Computed values

Calculations on RbCdAs (P63/mmc) with r2SCAN yield an E$_f$ of -0.53 eV per atom.
With r2SCAN, we obtain for CaRu$_3$B$_2$ (P6/mmm) a mean atomic volume of 13.2 Å³ per atom.
Calculations on the (100) surface of HfPSe (P4/nmm) (another cut) with r2SCAN yield a γ$_{surf}$ of 1.35 J m-2.
With r2SCAN, we obtain for SrEuO$_2$ (R$\bar{3}$m) a density of 6.77 g/cm3, a formation energy ΔE$_{cp}$ relative to the most competing phases of 20 meV/atom, an atomisation energy per atom of 5.40 eV per atom and a DOS at E$_F$ of 0.35 per eV per atom.
With r2SCAN+rVV10, we obtain for LaZrSn (I4/mmm) a density of 6.64 g/cm3, a formation energy ΔE$_{cp}$ relative to the most competing phases of 12 meV/atom, an atomisation energy per atom of 5.21 eV per atom and a DOS at E$_F$ of 0.48 per eV per atom.
Calculations on GaN: GaN with 3 F added and 1 Ga removed, in charge state +1, structure 3cb52f with r2SCAN yield a net change in energy since the start of 0.21 eV.
Measurements on UO2F2 (R-3m) find a density of 6.37 g/cm³ (computed from X-ray data). With HSE06+D3, we obtain for uranium difluoride dioxide (UO$_2$F$_2$) (R$\bar{3}$m) a computed minimum direct energy gap of 5.11 eV, a density of 6.63 g/cm3 and a formation energy ΔE$_{cp}$ relative to the most competing phases of -152 meV/atom.
Calculations on thallium bismuth ditelluride (TlBiTe$_2$) (R$\bar{3}$m) with r2SCAN yield a net spin moment of 0.00 μB/atom.
Calculations on ScHfF7 (P42nm) with r2SCAN yield a mean atomic volume of 13.8 Å³ per atom.
Calculations on BaPtSi$_3$ (I4mm) with r2SCAN yield a mean atomic volume of 19.7 Å³ per atom.
With r2SCAN, we obtain for La3Ni3In3H (P3) (no spin) an E$_f$ of -0.50 eV per atom.
Calculations on LaCo$_2$Ge$_2$ (I4/mmm) with PBE yield a largest site-resolved magnetic moment of 0.45 μB, a μ_0M_s of 0.00 T, an absolute DOS spin polarization at E$_F$ of 0.0 % and an E(lowest non-FM order) − E(FM) of -1 meV per magnetic atom.
Calculations on magnesium-doped InP with a dopant concentration of 10^16.7 cm⁻³, grown at 1000 °C and anion share 0.4 with VASP (PBEsol with hybrid band edges) yield a decimal logarithm of the hole number density per cubic centimetre of 16.68, a log₁₀ of the concentration of compensating charges in cm⁻³ of 15.03, a log10 concentration at the solubility limit (at./cm³) of 20.10 and a supersaturation of the dopant of -0.967 eV.
With r2SCAN, we obtain for W2CO2 (P63/mmc) a mean atomic volume of 11.4 Å³ per atom.
As measured, CeO2 (Fm-3m) has a band gap of 3.2 eV (approximate value). With HSE06, we obtain for ceria (CeO2) (Fm-3m) a computed energy band gap of 3.56 eV.
With r2SCAN+rVV10, we obtain for ReTeSe (P-1) a density of 9.20 g/cm3 and an atomisation energy per atom of 4.69 eV per atom.
Calculations on a (110)-oriented C15 TaV$_2$ surface (Fd$\bar{3}$m) with r2SCAN yield a γ$_{surf}$ of 2.90 J m-2.
Calculations on SiGe alloy (Ge fraction: 10%, dopant: Al, doping level: 10^19.8/cm³, growth temperature: 900 °C) with VASP (PBEsol) yield a decimal logarithm of the hole number density per cubic centimetre of 19.80, an acceptor depth of 0.0286 eV and a supersaturation of the dopant of 0.150 eV.
With HSE06 configuration-coordinate curves, we obtain for a 15 nm film of Ga$_{22}$In$_{14}$N$_{36}$ doped with beryllium a barrier to non-radiative electron capture of 0.116 eV.
With r2SCAN, we obtain for Cs$_2$Li$_3$GaO$_4$ (Ibam) a computed minimum direct energy gap of 4.67 eV.
Calculations on corundum-type diiridium trioxide with r2SCAN yield a bulk modulus B$_0$ of 266 GPa.
Calculations on SrSbF$_5$ (Pbcm) with DD-RSH-CAM with spin-orbit coupling yield a computed energy band gap of 8.44 eV.
Calculations on kyanite (Al$_2$SiO$_5$) with r2SCAN yield a hole self-trapping energy of 0.81 eV and a self-trapped hole level depth of 2.27 eV.
With r2SCAN, we obtain for CrGa$_4$ (Im$\bar{3}$m) an E$_f$ of -0.10 eV per atom.